Calculated properties

[PET-OMAD-S (machine-learned potential)] BiBr2LaO2 [P4mm, tetragonal] (remark: doubtful: it relaxed to a cell whose proportions differ from the given one's by over 8%): polycrystalline shear modulus in the Voigt-Reuss-Hill approximation = 16.82 GPa, Hill-averaged Young's modulus = 44.77 GPa, elastic stiffness constant C11 = 134.1 GPa, elastic stiffness constant C12 = 37.77 GPa, elastic stiffness constant C13 = 4.26 GPa, elastic stiffness constant C33 = 69.60 GPa
[Stillinger-Weber (force field)] ordered Cd0.2Hg0.8Se0.8Te0.2 [I-4m2, tetragonal]: polycrystalline shear modulus in the Voigt-Reuss-Hill approximation = 19.13 GPa, Hill-averaged Young's modulus = 50.80 GPa, elastic stiffness constant C11 = 74.82 GPa, elastic stiffness constant C12 = 31.32 GPa, elastic stiffness constant C13 = 40.05 GPa, elastic stiffness constant C33 = 70.13 GPa